Simulation summary

According to DFT (PBEsol), GeSi2O6 (space group C2) has a lowest optical phonon at the zone centre (negative if imaginary) of 119.5 cm⁻¹.

At the MACE-MPA-0 (machine-learned potential) level, BaMgSe$_{2}$ (space group R-3m) shows a lowest optical phonon at the zone centre (negative if imaginary) of 94.46 cm⁻¹.

At the PET-OMat-S (machine-learned potential) level, K$_{2}$InCoF$_{6}$ (space group Fm-3m) shows a lowest optical phonon at the zone centre (negative if imaginary) of -67.11 cm⁻¹.

At the PET-OMat-S (machine-learned potential) level, Ni3Sn2Sb2 (space group C2/m) shows a lowest optical phonon at the zone centre (negative if imaginary) of 84.80 cm⁻¹.

According to PET-OMat-S (machine-learned potential), Cs$_{2}$Ge$_{2}$Cl$_{3}$Br$_{3}$ (space group P4mm) has a lowest optical phonon at the zone centre (negative if imaginary) of -158.6 cm⁻¹.

At the r2SCAN meta-GGA level, BaSiSO$_{6}$ (space group F-43m) shows a lowest optical phonon at the zone centre (negative if imaginary) of -383.9 cm⁻¹.

At the DFT (PBEsol) level, LiLaCdAs$_{2}$ (space group Pmmm) (lattice fixed to that of LiLaCdP$_{2}$) shows a lowest optical phonon at the zone centre (negative if imaginary) of 35.11 cm⁻¹.

According to MACE-MPA-0+D3(BJ) (machine-learned potential), BaCaSn$_{2}$O$_{6}$ (space group P4/mmm) has a lowest optical phonon at the zone centre (negative if imaginary) of -124.1 cm⁻¹.